Computed values

crystal & symmetry & system & theory & net spin moment [μB/atom] \\
\hline
TiVCoAl & - & thin (110)-oriented layer, about 8 Å thick, with gallium in place of the outermost aluminum & PBEsol & 0.64 \\
(11-20) BaRuPtO$_{6}$ surface & P312 & d$_{slab}$ = 10.5 Å & r2SCAN & 0.11 \\
Cs$_{2}$KMoBr$_{6}$ & Fm-3m & - & revTPSS & 0.30 \\
EuIr2Si2 & I4/mmm & (100) surface, 8.1 Å film & PBEsol & 1.35 \\